Q: What does detailed balance with unit sticking on r2SCAN+rVV10//rev-vdW-DF2 give for AlI adsorbed on Al/Rh-terminated RhAl(110) (remark: the same calculation in rev-vdW-DF2 missed its lab check on binding energies)?
A: The desorption rate constant at 200 °C, log10(k/s⁻¹) is -21.5, the desorption rate constant at 300 °C, log10(k/s⁻¹) is -14.9 and the desorption rate constant at 400 °C, log10(k/s⁻¹) is -10.3.

Task: estimate the r2SCAN with HSE06 band edges + a polaron self-interaction correction result for the point defect Ag(Al) in zinc blende AlAs (optimal growth conditions for doping, Ag at 0 eV and Al at -1.25 eV on a chemical-potential scale where the pure elements are 0) (remark: not checked against measurements).
Answer: defect formation energy ΔH_D,q (q = -1, E_F = E_V) 2.67 eV and midgap formation energy 1.63 eV

Q: What does r2SCAN+rVV10 give for the reaction O-H* + HBpin → O-B(pin)* + H2 (HBpin = pinacolborane) on methylated amorphous SiO2 (a model of SiOCH), with 2.8 Si-CH3 and 1.4 OH per nm² (1.45 nm² cell) (remark: not checked against measurements; one patch of a glass that a learned potential made; the slab may have a lower form)?
A: The final-state energy with products adsorbed, relative to reactants at infinite separation is -1.33 eV, the overall energy change of reaction from isolated reactants to isolated products is -1.25 eV and the by-product desorption energy is 0.08 eV.

Q: What does ωB97M-V//ωB97X-D3(BJ) give for electron-impact ion-pair formation from gas-phase RhOBr giving RhO⁺ and Br⁻ (remark: not checked against measurements)?
A: The thermodynamic energy threshold E_thr at 0 K is 8.01 eV.

Q: What does rev-vdW-DF2//r2SCAN+rVV10 give for AlCl₃ on chlorinated rutile TiO₂(110) (2.6 terminal Cl and 2.6 bridging Cl per nm²) (molecular adsorption, coverage 0.87 nm⁻²) (remark: not checked against measurements; depends on the slab's thickness; counts from the monomer, though the vapour can be largely dimers)?
A: The adsorption energy, negative when adsorption is favourable is -1.52 eV.

Task: estimate the PBEsol + Landauer transport result for the Σ21 (4-21)[11-2] symmetric tilt grain boundary in bcc Mo (remark: the same calculation in r2SCAN missed its lab check).
Answer: RA 0.930 fΩ m², mean probability of electron backscattering at the interface 53.8 % and Landauer conductance per unit area 0.5784 ×10¹⁵ S/m²

Q: What does hybrid DFT (HSE06) give for Ir on Si's site in 4H-SiC in P63mc (on the hexagonal site of Si, net spin 1 μB at charge 0 and 2 μB at charge -1)?
A: The mass-weighted structural difference ΔQ = (Σ m_i ΔR_i²)^½ between charge states 0 and -1 is 0.70 amu^½ Å and the largest single-atom relaxation between charge states 0 and -1 is 0.07 Å.

Task: estimate the CCSD(T)//ωB97X-D3(BJ) result for the SiCl₃ + H₂ abstraction channel of the gas-phase H + SiHCl₃ reaction.
Answer: reaction enthalpy ΔH_r (298 K) -46.1 kJ mol⁻¹

Task: estimate the DD-PBE0 on HSE06 geometries result for the point defect Vac(Zr) in m-ZrO₂ (-1 charge state, S = 1/2, symmetry close to C1) (remark: the state is in doubt).
Answer: net spin magnetization summed over all O sites 1.00 electrons and net spin magnetization summed over all Zr sites 0.00 electrons

Q: What does ωB97M-V//PBE0-D3(BJ) give for the gas-phase reaction MoOBr4 → MoBr4 + O (remark: not checked against measurements; unsure, as CCSD(T) disagrees)?
A: The bond strength as the dissociation enthalpy at T = 298 K is 414.3 kJ mol⁻¹, the reaction Gibbs free energy at 298 K and 1 bar is 371 kJ mol⁻¹, the reaction Gibbs free energy at 500 K and 1 bar is 344 kJ mol⁻¹ and the reaction Gibbs free energy at 700 K and 1 bar is 317 kJ mol⁻¹.

Q: What does DFT (r2SCAN) give for an extra La atom in amorphous SiOₓ with x = 1.5 (Fermi level at mid-gap) (remark: not checked against measurements; the glass is a bond-switching model)?
A: The lowest-energy charge state is 1 e.

Task: estimate the DFT (r2SCAN) result for an In atom (bonded to 5 O; 3.78 Å from the defect) at an O vacancy holding one H (charge -1; as H on metal; the missing O was bonded to 2 Ga and 1 Zn; nearest metals Zn at 1.4 Å, Ga at 1.4 Å, Ga at 2.0 Å, Zn at 3.4 Å and Zn at 3.7 Å) in a-InGaZnO₄ model prepared by cooling at 3 K/ps (remark: not checked against measurements; a learned potential made the glass; it may ionize in a larger cell; metals trap two of the electrons, and in HSE06 such forms are almost never as stable as charge +1; without the cell's charged background, about 0.2 eV higher per unit of positive charge; with the core hole its sign may differ).
Answer: initial-state In 1s core-level binding energy shift relative to the In average in the defect-free film -0.02 eV and In 1s BE shift (initial state only, same atom, defective minus pristine) 0.10 eV

Task: estimate the PBEsol ΔSCF on r2SCAN+rVV10 geometries result for a Mo atom (in ClMoO2; bonded to 2 O and Cl, and to O of the surface) of the adsorbed product of the step O-H* + MoO2Cl2 → O-MoO2Cl* + HCl on Si(111) with a full monolayer of OH in on-top sites (adsorbate coverage of 0.87 per nm²) (remark: its lab check passed, but had no case like this; an idealized termination; its calibration, in a metal, may not carry over; the product may have lower forms; less sure, as electrons probably drifted into a level that the hole pulls down; functionals disagree widely; less sure for a transition metal in a compound).
Answer: Mo 3d5/2 XPS binding energy referred to the vacuum level of the surface before adsorption and calibrated to a single measured peak 235.53 eV

Task: estimate the PBEsol ΔSCF on r2SCAN+rVV10 geometries result for a surface O atom (bonded to 3 Ir, and to Ti of the adsorbate; 0.1 Å above the adsorbate-free surface's top heavy atom) beside intact adsorbed TiCl4 on Ir(111), with a quarter layer of O in fcc hollows (2×2) (coverage 0.98 per nm²) (remark: its lab check passed, but had no case like this).
Answer: binding energy of the O 1s photoemission line (zero at the Fermi level, calibrated using one measured line) 530.82 eV

Q: What does DFT (PBEsol) give for hcp Re (101̄5)[12̄10] symmetric tilt grain boundary (remark: not checked against measurements; may depend on the cell's size)?
A: The ideal work of separation is 5.49 J m-2.

Q: What does HSE06 on r2SCAN geometries give for the F-43m phase of SiGe with Pb-for-Ge substitution at 6.25% of the Ge positions (doping level 1.5×10²¹ cm⁻³) (non-SOC calculation, ordered alloy host at its undoped r2SCAN lattice constants, periodic neutral impurity array) (remark: not checked against measurements)?
A: The ratio of free-carrier concentration in the host bands to dopant concentration is 0.00 and the computed band gap E_g of the undoped host is 1.091 eV.